(111) La₂Pt₃Ge surface in Pmm2 / r²SCAN / surface energy 0.95 J/m2
(211) YNi₃Si₂ surface in Imma, NM calculation / r²SCAN / surface energy 1.72 J/m2